DFT results

Calculations on Ni8MoCr (#83) with DFT-LDA yield a volume of 10.5 Å³/atom.

Calculations on IrBa2O4 (#139) (+0.5% isotropic strain within the (110) plane) with DFT (PBEsol) yield a volume of 15.0 Å³/atom.